thermal ALD of ScSi on Sc/Si-terminated ScSi(010) (axes c < a < b) from Sc(MeCp)3, then SiHCl3, then H2, doses: 10 Pa for 2 s then 100 Pa for 10 s then 100 Pa for 10 s, with 5 s purges / a mean-field microkinetic model on optB88-vdW//rev-vdW-DF2 (worse than guessing on published processes) (remark: this model missed its lab check; the model has no silicide that is richer in Si; growth from the precursor alone may be false; the precursor already loosens a ligand as it lands; the model has no sink for the precursor's carbon, so any that stays limits growth; some by-products' volatility is assumed; saturation is unsure, as dense layers rebuild the surface; self-limited growth, with solid SiC favoured) / net number of Sc atoms deposited per unit area per cycle at 300 °C 0.16 atoms/nm²